First-principles data

Compound	Space group	System	Functional	Result
V2MoMn	P4/mmm, tetragonal	Re-on-Mn substitution (Re_Mn), substituted fraction x = 1/8	r2SCAN meta-GGA	a-axis lattice constant 4.201 Å; unit-cell parameter c 2.982 Å; average distance from the impurity site to the 8 nearest atoms 2.611 Å; ΔV/V (per-atom volumes) 1.008 %
GaAl5	P-3m1	neutral Al-on-Ga antisite, 24-atom cell	r2SCAN meta-GGA	density of states within about 0.4 eV of the Fermi energy 0.378 states/eV per atom
wurtzite InBi	-	Sn-on-Bi substitution (SnBi), substituted fraction x = 1/18	DFT (PBEsol)	substitution energy E_sub 0.2 eV
TiRh3	Pm-3m, cubic	Re-on-Ti substitution (ReTi), doped with 25% rhenium	SCAN	density of states within about 0.4 eV of the Fermi energy 0.617 states/eV per atom